First-principles data

PtRuF6 (R-3); r2SCAN+rVV10; net magnetic moment 0.00 μB per atom
CuP2RuTi2 (P-4m2); r2SCAN+rVV10; net magnetic moment 0.00 μB per atom
Cs2F6LuTl (Fm-3m); r2SCAN+rVV10; net magnetic moment 0.00 μB per atom
BiLiNp (P4/nmm); r²SCAN; net magnetic moment 1.64 μB per atom
HfMg2O4 (Imma); r2SCAN+rVV10; net magnetic moment 0.00 μB per atom
LiFeF6 (R-3); r2SCAN+U (remark: the magnetic order is undecided); net magnetic moment 0.00 μB per atom
ClHfLuN2 (P3m1); r2SCAN+rVV10; net magnetic moment 0.00 μB per atom
BeS2Zn (Cm); r²SCAN; net magnetic moment 0.00 μB per atom
PrThSbS (P63mc); r2SCAN+rVV10 (remark: 4f moments left out); net magnetic moment 0.00 μB per atom
Hf5S12Sn2 (C2/m); r2SCAN+rVV10; net magnetic moment 0.00 μB per atom
CuLi3O4Si (Fmm2); r²SCAN; net magnetic moment 0.00 μB per atom
Cs3Mg2HgBi3 (Pmmn); r2SCAN+rVV10; net magnetic moment 0.00 μB per atom